Computed values

compound & case & method & net unpaired spin on all indium atoms combined [electrons] & net unpaired spin on all nitrogen atoms combined [electrons] & net unpaired spin on all oxygen atoms combined [electrons] & net unpaired spin on all silicon atoms combined [electrons] \\
\hline
cubic In₂O₃ & N–Si defect pair (N_O–Si_In), charge +3, spin 1/2, on the In site with 6 O at a mean 2.19 Å, about C1 symmetry & DD-PBE0 on HSE06 geometries & 0.02 & 0.72 & 0.27 & 0.00 \\